compound	space group	case	theory	result
CoNi3B2	Fmm2	-	PET-OMat-S (machine-learned potential)	min. optical phonon freq. at Γ (imag. as negative) 132.6 1/cm
BaPbZr2O6	I4mm	uniaxial strain ∥ [100]: +1%	HSE06@PBE	theoretical band gap 5.03 eV
antiperovskite Ca3NBi	Pm-3m	-	WC	theoretical E_g^dir 0.339 eV
Cs2SnClI5	I4mm	at 4 GPa	revPBE	theoretical band gap 0.00 eV
FeSbCl	Pmn2_1	lattice fixed to that of FeBiCl	LDA	theoretical band gap 0.00 eV
YSc4GaN6	P4mm	-	HSE	theoretical band gap 1.00 eV
Ge2Si5C5	Cm	at 4 GPa	LDA	density of electronic states g(E) within roughly 0.4 eV on either side of the Fermi level 0.257 states/eV per atom
Na2Ba2H3F3	P-4m2	at 6 GPa	PBEsol+D3(BJ)	electron band mass 0.89 mₑ
InSbSeTe2	-	sheet, biaxial strain ε_∥ = +1%	GGA-PBE	ΔE vs. the undeformed cell 1.094 meV/atom; mean in-plane 2D stress (positive = tensile) 0.742 N/m
In3GaAs2Sb2	Cm	-	WC	cell volume per atom 29.7 A^3/atom
Mg14CuCoO16	P4/mmm	-	LDA	largest local magnetic moment (spin contribution) 0.263 μB
Sn3Se4S2	-	sheet	GGA-PBEsol	theoretical band gap 0.98 eV